Ba2Mn(OH)6 (P21/c, No. 14)
functional: r2SCAN+U
minimum optical phonon frequency at q = 0: 65 cm⁻¹

CuGeAsS (Pca21)
functional: r2SCAN+rVV10
minimum optical phonon frequency at q = 0: 57 cm⁻¹
top of the phonon spectrum at Γ with the LO–TO correction applied: 387 cm⁻¹
highest principal value of the static permittivity tensor ε(0): 15.7

BiCdO2Br (I4mm, No. 107)
functional: r2SCAN+D4
minimum optical phonon frequency at q = 0: 25 cm⁻¹
top of the phonon spectrum at Γ with the LO–TO correction applied: 528 cm⁻¹

BaAu2SnS4 (C2221, No. 20)
functional: r2SCAN+rVV10
minimum optical phonon frequency at q = 0: 30 cm⁻¹
top of the phonon spectrum at Γ with the LO–TO correction applied: 353 cm⁻¹
highest principal value of the static permittivity tensor ε(0): 13.0